Formula; Space group; System; Method; Theoretical energy band gap [eV]
Ag2SrAs2(100) slab; P4/nmm; 6.6 Å film; DFT (LDA); 0.00